First-principles data

Calculations on La2NbVO8 (No. 119) with HSEsol yield a theoretical E_gap of 4.92 eV.
Calculations on Ni2PtPd (P4/mmm) with EAM (force field) yield an elastic constant C44 of 88.72 GPa, a Poisson's ratio (Voigt–Reuss–Hill average) of 0.373, an aggregate compressional wave velocity V_P of 4.463 km/s, a S-wave velocity of the polycrystalline material of 2.008 km/s and an elastic Debye temperature θ_D of 288.5 K.
Calculations on Mg2Sc2Rh3 (No. 166) with rSCAN (remark: doubtful: it includes the strain energy of another functional's geometry) yield a formation energy from the elements of -0.71 eV per atom.
With DFT (PBEsol), we obtain for Lu2Sc3AgSe8 (No. 160) a lowest zone-center optical phonon frequency (negative if imaginary) of 46.93 1/cm.